First-principles data

According to PBE, HgMgNF in P3m1, no. 156 (remark: without LO-TO splitting) has a maximum zone-center phonon frequency (no LO-TO splitting) of 537 cm-1.

At the SevenNet-l3i5 (machine-learned potential) level, GaInAl₂O₆ in P-3m1, no. 164 (remark: without LO-TO splitting) shows a maximum zone-center phonon frequency (no LO-TO splitting) of 694 cm-1.